Calculated properties

Task: estimate the r2SCAN+rVV10 result for Rb2CaCdCl6 (space group #225).
Answer: average electron effective mass 0.44 mₑ

Q: What does r2SCAN meta-GGA give for Mg3CrN3 (space group Cmcm)?
A: The average electron effective mass is 1.50 mₑ.

Q: What does r2SCAN meta-GGA give for CrFeP (space group Pnma)?
A: The average electron effective mass is 5.30 mₑ.

Q: What does r2SCAN+rVV10 give for KCu2HfBr8 (space group #2)?
A: The average electron effective mass is 8.60 mₑ.

Q: What does r2SCAN meta-GGA give for Li2ZrTiRh2Sn2 (space group P-4m2)?
A: The average electron effective mass is 2.30 mₑ.

Task: estimate the r2SCAN meta-GGA result for Rb2NaAuF6 (space group #87).
Answer: average electron effective mass 9.70 mₑ

Task: estimate the r2SCAN+rVV10 result for RbCdInP2 (space group #12).
Answer: average electron effective mass 0.18 mₑ

Task: estimate the r2SCAN meta-GGA result for KSr2NbO5 (space group Immm).
Answer: average electron effective mass 1.70 mₑ

Q: What does r2SCAN meta-GGA give for Rb2LiIrH6 (space group #164)?
A: The average electron effective mass is 1.20 mₑ.

Task: estimate the r2SCAN+rVV10 result for CsRb3H4 (space group I4/mmm).
Answer: average electron effective mass 0.50 mₑ

Task: estimate the r2SCAN+rVV10 result for RbUH2Br8 (space group #2).
Answer: average electron effective mass 13.00 mₑ

Q: What does r2SCAN+rVV10 give for Na3Sr3GaAs4 (space group P63mc)?
A: The average electron effective mass is 0.23 mₑ.

Q: What does r2SCAN meta-GGA give for PdO2 (space group Pnnm)?
A: The average electron effective mass is 1.80 mₑ.

Task: estimate the r2SCAN+U+rVV10 result for CsKFe2Cl8 (space group #12).
Answer: average electron effective mass 49.00 mₑ

Q: What does r2SCAN meta-GGA give for SrLa2S2F4 (space group #139)?
A: The average electron effective mass is 0.62 mₑ.

Task: estimate the r2SCAN+rVV10 result for Sc2CF2 (space group #166).
Answer: average electron effective mass 0.72 mₑ